DFT results

Compound; Space group; Case; Method; Remark; Result
wurtzite gallium(III) nitride; P63mc; Al_{Ga}–Sc_{Ga} complex, charge state 0; DFT (r2SCAN); -; "Bader charge of N (one atom 1.2 Å from the defect's centre) -1.86 e; Bader charge of N (one atom 2.0 Å from the defect's centre) -1.82 e; Bader charge of N (mean over 2 atoms 2.6 Å from the defect's centre) -1.67 e; Bader charge of Ga (mean over 2 atoms 2.8 Å from the defect's centre) 1.61 e; Bader charge of N (mean over 2 atoms 3.0 Å from the defect's centre) -1.81 e; Bader charge of N (one atom 3.5 Å from the defect's centre) -1.67 e"
β-Si3N4; P63/m; Hf on Si's site next to P on Si's site, charge -3, atom: N with 2 Si at 1.72 to 1.77 Å, 1 P at 1.83 Å and 1 Hf at 2.37 Å, 1.8 Å from the defect; DFT (r2SCAN); -; "Bader charge of N (ground state) -2.21 e; change in the Bader charge of N (from the perfect crystal) 0.10 e"
h-boron nitride; P63/mmc; N_{B}–N_{B} complex, at the measured lattice, charge 0, atom: N with 3 B at 1.44 Å, 3.1 Å from the defect; DFT (r2SCAN); -; "Bader charge of N (ground state) -2.21 e; change in the Bader charge of N (from the perfect crystal) 0.01 e"
hydroxylated monoclinic ZrO2(001), with 7.5 bridging OH per nm²; -; "N atom (in C6H17HfN2O; bonded to 2 C and Hf; one of 2 alike) of the adsorbed product of the step O-Hf(NEtMe)3* + H2O → O-Hf(NEtMe)2(OH)* + HNEtMe (earlier: Hf(NEtMe)4 binds at O-H and loses NEtMe as HNEtMe), coverage 0.93 per nm²"; r2SCAN on r2SCAN+rVV10 geometries; the product may have lower forms; "Bader charge of N (ground state) -1.31 e; Bader charge of N (with the core hole, counting its charge) -1.20 e; adsorbate's gain of Bader electrons with the core hole (which overstates the charge transfer) 0.16; range of the initial-state N 1s shifts over the like atoms (highest less lowest) 0.19 eV"
hydroxylated (0001) surface of wurtzite ZnO with 5.6 bridging OH groups per nm²; -; "N atom (in C4H12GaN2; bonded to 2 C and Ga, and to Zn of the surface) of the adsorbed product of the step O-H* + Ga(NMe2)3 → O-Ga(NMe2)2* + HNMe2, coverage = 0.92/nm2"; r2SCAN on r2SCAN+rVV10 geometries; "the slab has an unscreened polarization field; the product may have lower forms"; "Bader charge of N (ground state) -1.23 e; Bader charge of N (with the core hole, counting its charge) -1.19 e; adsorbate's gain of Bader electrons with the core hole (which overstates the charge transfer) 0.27"
hydroxylated monoclinic HfO2(-111), with 2.3 terminal OH and 2.3 bridging OH per nm²; -; "N atom (bonded to H and 2 C, and to Hf of the surface; donating an H bond to O) of intact adsorbed HNEtMe, coverage 0.76 per nm²"; r2SCAN on r2SCAN+rVV10 geometries; -; "Bader charge of N (ground state) -1.24 e; Bader charge of N (with the core hole, counting its charge) -1.21 e; adsorbate's gain of Bader electrons with the core hole (which overstates the charge transfer) 0.18"
H-terminated Ge(100)-(2×1) (one H per dimer atom); -; "N atom (in C4H12NSi; bonded to 2 C and Si) of the adsorbed product of the step Ge-H* + SiH2(NEt2)2 → Ge-SiH2(NEt2)* + HNEt2, coverage = 0.78/nm2"; r2SCAN on r2SCAN+rVV10 geometries; the product may have lower forms; "Bader charge of N (ground state) -1.56 e; Bader charge of N (with the core hole, counting its charge) -1.34 e; adsorbate's gain of Bader electrons with the core hole (which overstates the charge transfer) 0.41"
wurtzite AlN; P63mc; Ge on Al's site next to S on N's site, charge 0; DFT (r2SCAN); -; "Bader charge of N (mean over 3 atoms 2.3 Å from the defect's centre) -2.17 e; Bader charge of Al (mean over 4 atoms 3.0 Å from the defect's centre) 2.40 e; Bader charge of Al (mean over 2 atoms 3.4 Å from the defect's centre) 2.41 e; Bader charge of Al (mean over 2 atoms 3.5 Å from the defect's centre) 2.41 e; Bader charge of N (mean over 3 atoms 4.1 Å from the defect's centre) -2.40 e; Bader charge of N (one atom 4.4 Å from the defect's centre) -2.41 e"
clean TiN(100); -; "surface N atom (bonded to 5 Ti, and to Al of the adsorbate; 0.1 Å below the adsorbate-free surface's top heavy atom) beside the adsorbed product of the step AlMe2* → AlMe* + Me* (earlier: AlMe3 monomer dissociates at its bond to Me), coverage = 0.86/nm2"; r2SCAN on r2SCAN+rVV10 geometries; "the program warned about the relaxation's electronic state; the product may have lower forms"; "Bader charge of N (ground state) -2.09 e; Bader charge of N (with the core hole, counting its charge) -1.68 e"
clean c-TaN(100) with a distorted structure; -; "N atom (in C6H18N3Sn; bonded to 2 C and Sn) of reacted Sn(NMe2)4 (split into C6H18N3Sn (on Ta) and C2H6N (on Ta)), coverage = 0.65/nm2"; r2SCAN on r2SCAN+rVV10 geometries; "the thin slab distorts; the surface is metastable, as it has a lower form; other products may be lower"; Bader charge of N (ground state) -1.29 e
H-terminated Si(100)-(2×1) (one H per dimer atom); -; "N atom (in NO; bonded to O, and to 2 Si of the surface) of reacted NO (inserted into a surface Si-Si bond), coverage = 0.85/nm2"; r2SCAN on r2SCAN+rVV10 geometries; other products may be lower; "Bader charge of N (ground state) -1.06 e; local spin moment of N (ground state) 0.26 μB"
hydroxylated α-Al2O3(0001), with 15.3 bridging OH per nm²; -; "N atom (in a molecule with no bond to the surface; bonded to H, N and C; donating an H bond to O) of intact adsorbed benzotriazole, coverage 0.73 per nm²"; r2SCAN on r2SCAN+rVV10 geometries; -; "Bader charge of N (ground state) -0.87 e; Bader charge of N (with the core hole, counting its charge) -0.95 e; adsorbate's gain of Bader electrons with the core hole (which overstates the charge transfer) 0.10"